Computed values

HSE06 on r2SCAN+rVV10 geometries predicts that MoS<sub>2</sub> (5 ML, layer sequence AbA BcB AbA BcB AbA) (sites lettered from the bottom, anions in capitals) (remark: not checked against measurements) has a Γ-point valence band edge referenced to the upper vacuum level of -5.726 eV, a layer 1 character of the valence-band maximum (bottom layer = 1) of 6 %, a layer 2 character of the valence-band maximum (bottom layer = 1) of 27 %, a layer 3 character of the valence-band maximum (bottom layer = 1) of 36 %, a layer 4 character of the valence-band maximum (bottom layer = 1) of 27 % and a layer 5 character of the valence-band maximum (bottom layer = 1) of 6 %. HSE06 on r2SCAN+rVV10 geometries gives the AbA CaC AcA CaC AbA polytype of 5-layer WSe<sub>2</sub> (sites lettered from the bottom, anions in capitals) (remark: not checked against measurements) a Γ-point valence band edge referenced to the upper vacuum level of -5.283 eV, a layer 1 character of the valence-band maximum (bottom layer = 1) of 6 %, a layer 2 character of the valence-band maximum (bottom layer = 1) of 26 %, a layer 3 character of the valence-band maximum (bottom layer = 1) of 36 %, a layer 4 character of the valence-band maximum (bottom layer = 1) of 26 % and a layer 5 character of the valence-band maximum (bottom layer = 1) of 6 %. LDA predicts that a 5-layer stack of BN in Ab Bc Cb Bc Cb stacking (sites lettered from the bottom, anions in capitals) (remark: not checked against measurements) has a vacuum-aligned VBM (upper-side vacuum) of -5.986 eV and a conduction band edge E<sub>c</sub> relative to the vacuum level on the upper side of -2.045 eV. rev-vdW-DF2 with spin-orbit coupling predicts that a parallel bilayer of H-MoTe2 in AbA BcB stacking (sites lettered from the bottom, anions in capitals) (remark: not checked against measurements) has a valence band maximum at the K point with respect to the top-surface vacuum level of -4.955 eV, a layer 1 character of the valence-band maximum (bottom layer = 1) of 2 %, a layer 2 character of the valence-band maximum (bottom layer = 1) of 98 %, an E<sub>CBM</sub>(0.57 Γ→K) − E<sub>vac</sub> (top side) of -4.055 eV, a projected weight of the lowest-energy conduction band state on layer 1 from the bottom of 62 % and a projected weight of the lowest-energy conduction band state on layer 2 from the bottom of 38 %. HSE06 on r2SCAN+rVV10 geometries gives a bilayer van der Waals heterostructure of HfS<sub>2</sub> on H-MoTe<sub>2</sub> in the antiparallel AbA BaC configuration (sites lettered from the bottom, anions in capitals, strained to a common lattice) (remark: not checked against measurements) a valence band maximum at the K point with respect to the top-surface vacuum level of -5.298 eV, a layer 1 character of the valence-band maximum (bottom layer = 1) of 100 %, a layer 2 character of the valence-band maximum (bottom layer = 1) of 0.00 %, a conduction band minimum at M relative to the top vacuum level of -5.007 eV, a projected weight of the lowest-energy conduction band state on layer 1 from the bottom of 1 % and a projected weight of the lowest-energy conduction band state on layer 2 from the bottom of 99 %. HSE06 on r2SCAN+rVV10 geometries gives a rhombohedral-stacked WS<sub>2</sub> bilayer in the AbA BcB configuration (at +2% biaxial strain, sites lettered from the bottom, anions in capitals) (remark: not checked against measurements) a Γ-point valence band edge referenced to the upper vacuum level of -5.634 eV, a layer 1 character of the valence-band maximum (bottom layer = 1) of 46 %, a layer 2 character of the valence-band maximum (bottom layer = 1) of 54 %, a K-valley conduction band edge E<sub>c</sub> relative to the vacuum level on the upper side of -4.251 eV, a projected weight of the lowest-energy conduction band state on layer 1 from the bottom of 100 % and a projected weight of the lowest-energy conduction band state on layer 2 from the bottom of 0.00 %. r2SCAN+rVV10 gives a stack of α-In2Se3-type In2S3 (fourfold side up), α-In2Se3-type In2S3 (fourfold side down) and α-In2Se3-type In2S3 (fourfold side down) (bottom to top) in AcBbA BaAcB AbBcA stacking (sites lettered from the bottom, anions in capitals) (remark: not checked against measurements; rough, as the gap is nearly or fully closed) a top of the valence band at 0.25 of the distance from Γ to M referred to the vacuum level above of -7.410 eV, a layer 1 character of the valence-band maximum (bottom layer = 1) of 0.00 %, a layer 2 character of the valence-band maximum (bottom layer = 1) of 0.00 %, a layer 3 character of the valence-band maximum (bottom layer = 1) of 100 %, an energy of the conduction band bottom at the zone centre with the top-side vacuum level set to zero of -7.374 eV and a projected weight of the lowest-energy conduction band state on layer 1 from the bottom of 45 %. rev-vdW-DF2 with spin-orbit coupling predicts that a bilayer of α-In2Se3-type Ga2S3 (fourfold side up) on α-In2Se3-type Ga2S3 (fourfold side down) in AbBcA BaCcB stacking (sites lettered from the bottom, anions in capitals) (remark: not checked against measurements) has a top of the valence band at 0.31 of the distance from Γ to M referred to the vacuum level above of -5.500 eV, a layer 1 character of the valence-band maximum (bottom layer = 1) of 70 %, a layer 2 character of the valence-band maximum (bottom layer = 1) of 30 %, an energy of the conduction band bottom at the zone centre with the top-side vacuum level set to zero of -3.969 eV, a projected weight of the lowest-energy conduction band state on layer 1 from the bottom of 44 % and a projected weight of the lowest-energy conduction band state on layer 2 from the bottom of 56 %.